First-principles data

- Ga2Cu3Sc(10-10) surface [P6_3/mmc], 3.6 Å thick film: SOGGA vacuum work function 4.22 eV
- YPd2Ga, (100) film, about 7 Å thick: HISS vacuum work function 4.30 eV
- AgZnGa [I4mm], (110) surface, 12.2 Å film: HSE06 hybrid DFT vacuum work function 4.25 eV
- GaGeSb [R-3m], (11-20) surface, 8.4 Å film: DFT (PBEsol) vacuum work function 4.53 eV
- PtVNb6(100) surface [I4/mmm], 9.1 Å thick film: r2SCAN+SOC vacuum work function 4.42 eV
- MnSb2(111) surface [Pa-3], 7.5 Å thick film: HSE06 hybrid DFT vacuum work function 4.65 eV
- WVNb2(110) surface [Fm-3m], 4.5 Å thick film: HSE06 hybrid DFT vacuum work function 4.48 eV
- Hf3CSb(100) surface [Cmcm], 3.5 Å thick film: r2SCAN meta-GGA vacuum work function 3.45 eV
- Rh2W(001) surface [I4_1/amd], 22.9 Å thick film: r2SCAN+SOC vacuum work function 4.97 eV
- Sn2GaLa6, (10-10) film, thickness ≈ 7 Å, indices referred to the ordered cell, Sc substituted for the outermost La: HSEsol vacuum work function 3.29 eV
- Y3Ni2Si2 [Immm], (010) surface, 10.1 Å film: HSE06 hybrid DFT vacuum work function 3.64 eV
- Sn3AuBa(100) surface [I4mm], 10.0 Å thick film: r2SCAN meta-GGA vacuum work function 3.75 eV
- GaAgCa2N(001) surface [P2_1/m], 7.4 Å thick film: HSE06 hybrid DFT vacuum work function 2.42 eV
- Rh8Ti(110) surface [I4/mmm], 5.7 Å thick film: DFT (PBEsol) vacuum work function 4.89 eV
- InSrBa(110) surface [F-43m], 11.5 Å thick film: HSE06 hybrid DFT vacuum work function 2.70 eV
- PtRhLa2P2(11-20) surface [P-6m2], 6.2 Å thick film: HSE06 hybrid DFT vacuum work function 3.57 eV